[HSE06] Li3As4O12 (C2/m, #12): theoretical Eg (direct) = 1.68 eV, theoretical band gap with SOC = 1.65 eV
[G₀W₀@r²SCAN] KLiBa2Th4N3F13 (Cmmm): one-shot GW band gap = 5.56 eV
[r²SCAN+D4] Ge2Si5H2 (Aem2, #39): bulk elastic modulus = 26 GPa
[HSE06] In15IrV15SbO64 (P1): theoretical band gap with SOC = 1.66 eV
[r2SCAN] ordered Cu2Cd0.5Zn0.5GeO4 (P2/c, #13): enthalpy of formation = -1.23 eV atom⁻¹
[r2SCAN] CuNiSr2 (Amm2, #38): enthalpy of formation = 0.02 eV atom⁻¹
[r2SCAN] NbTaHfC3 (C2/c, #15): bulk elastic modulus = 299 GPa
[r2SCAN] Mg11Zn4VS16 (I4/mmm): volume per atom = 17.2 Å^3/atom
[r2SCAN] Zr5Al13Ge2 (I-4): shear modulus = 84 GPa, Young's modulus = 201 GPa
[r2SCAN] Mg2ZnN2 (I4/mmm): bulk elastic modulus = 92 GPa
[HSEsol] Hg2SO3F4 (P21/c, #14): enthalpy of formation = -1.43 eV atom⁻¹
[r2SCAN] InAgRe2Ta2Ti2 (Pmma, #51): shear modulus = 82 GPa, Young's modulus = 210 GPa
[r²SCANh] BiMg16Sb7N24 (Pm): volume per atom = 13.5 Å^3/atom
[r2SCAN] Ga3Fe3Mn2(1 1 2) surface (Pmmm, #47): surface formation energy = 1.50 J/m^2
[r2SCAN] Tc2TiSi(3 1 1) surface (Fm-3m, #225): surface formation energy = 2.50 J/m^2
[r2SCAN] TiAs2 (titanium diarsenide) (I4/mcm, #140), (1 1 0) surface: surface formation energy = 1.21 J/m^2
[r2SCAN] Sc2InAs3O12 (Imma, #74), neutral vacancy on the oxygen sublattice, O-rich: ΔEf = 2.44 eV
[r2SCAN] TaPaGa2Ca4O12(1 1 2) surface (P-1, #2): surface formation energy = 1.14 J/m^2
[HSEsol] PaKP2 (R-3m, #166): theoretical bandgap = 2.01 eV
[r²SCAN+rVV10] Sb8Se9S3 (P-1): volume per atom = 27.2 Å^3/atom
[PBEsol] RbTi5O4Te2 (P4/mmm): enthalpy of formation = -2.08 eV atom⁻¹
[r²SCAN+rVV10] BeKSb(0 0 1) surface (P4/nmm, #129): ionization energy = 1.56 eV
[r²SCAN+U+rVV10] Cu2O (P21/m): magnetic moment = 0.00 Bohr magnetons per atom
[HSE06] ordered In0.5Ga0.5Te (Pnma, #62): theoretical bandgap = 1.11 eV
[HSE06] InZnSbTe (R3m, #160): theoretical bandgap = 1.02 eV
[r²SCAN+rVV10] Cd30SnSe24S8 (P-43m): volume per atom = 27.7 Å^3/atom
[r2SCAN] ordered Cs0.5Li0.5CaReO5 (P4/nmm, #129): shear modulus = 14 GPa, Young's modulus = 38 GPa
[r²SCAN+rVV10] CsAgHfTe2S (P21/m): magnetic moment = 0.00 Bohr magnetons per atom
[r²SCAN+rVV10] Mg8Hg7RuSe8S8 (Cm): max. atomic moment = 2.42 Bohr magnetons, spontaneous magnetization = 0.06 T
[r²SCANh] MoHf22MgO24N16 (Pmm2, #25): volume per atom = 13.8 Å^3/atom
[PBEsol] ZrTa2C3 (C2/m), dilute Cu solute: Cu solution energy E_sol = 2.67 eV, enthalpy of solution of Cu at saturation = 2.67 eV, volume change per Cu solute atom = 8.5 Å3, ΔH_sol(saturation) − ΔH_sol(elemental reference) = 0.00 eV
[r2SCAN] Zn2Cd2Ti4B7 (P-3m1, #164): enthalpy of formation = -0.78 eV atom⁻¹